We ran DFT (r2SCAN) on the (100) surface of GdZnAsO in P4/nmm (3.9 Å film) and found that its EA is 3.13 eV.